PBEsol+D3 gives the (001) surface of orthorhombic BaCl2 in Pnma (14.0 Å film) an electron affinity of 1.63 eV.
B3LYP predicts that a nanosheet of ZrSnS4 in P2/m (1 ML) has an electron affinity of 5.88 eV.
PBE0@PBE gives the (0001) surface of InGaO3 in R-3 (9.4 Å film) an electron affinity of 3.85 eV.
PBE+D3(BJ) gives a slab cut parallel to the (110) plane of gallium monophosphide (GaP) (approximately 10 Å thick, with As on the outermost P sites) an electron affinity of 3.99 eV.
DFT (PBE) predicts that the (100) surface of In5PAs4 in I-4m2 (8.7 Å film) has an electron affinity of 4.11 eV.
HSE06@PBE gives the (11-20) surface plane of zinc silicon nitride (ZnSiN2) in R3m (6.1 Å thick layer) an electron affinity of 3.81 eV.
DFT (PBE) predicts that the (11-20) surface plane of CaMgTe2 in P3m1 (4.7 Å thick layer) has an electron affinity of 2.67 eV.
r2SCAN meta-GGA gives a nanosheet of rhombohedral dibismuth triselenide in R-3m (1 ML) an electron affinity of 4.92 eV.
PBE+D3(BJ) gives the (110) surface of chalcopyrite ZnGeP2 in I-42d (3.9 Å film) an electron affinity of 4.38 eV. As measured, ZnGeP2 (I-42d) has an electron affinity of 3.58 eV.
PBE+D3(BJ) gives the (11-20) surface of GaAl2PAs2 in P3m1 (4.0 Å film) an electron affinity of 3.71 eV.
HSE06@PBE predicts that a nanosheet of gallium monosulfide (GaS) in R3m (2L) has an electron affinity of 3.62 eV.
HSE06@PBE predicts that the (100) surface of CdHgS2 in Pmn21 (8.5 Å film) has an electron affinity of 4.34 eV.